At the HSE06 on r²SCAN geometries (VASP) level, interstitial Li at the (5,3) triple Shockley stacking fault on the (0001) plane of SiC (P63mc, hexagonal) (polytype 4H, Zhdanov numbers along the outward normal of the Si face, net charge +1) (remark: not checked against measurements; uncertain by about 0.01 eV from the potential step across the fault) shows a fault segregation energy, minimum-energy site near the middle of the polar fault, negative for attraction, relative to the guest's lower-energy side of 0.063 eV.
At the PBEsol on r²SCAN geometries level, silver on a hafnium site at an I2-type (0001) stacking fault in Hf (P63/mmc, hexagonal) (remark: not checked against measurements) shows a segregation energy at the site closest to the fault plane (negative = bound) of -0.206 eV.
At the BEEF-vdW on rescaled rev-vdW-DF2 geometries level, the Sc-terminated ScSi(010) surface with one Sc atom at 2.6 Å depth replaced by I (cell axes ordered c < a < b) (remark: the same calculation in rev-vdW-DF2 missed its lab check on pure metals; reference state: run without spin, though it may be magnetic; reference state: metastable, as a structure with a displaced host atom lies lower) shows a segregation energy relative to the equivalent site 4.8 Å below the surface (negative if this site is favored) of -0.04 eV.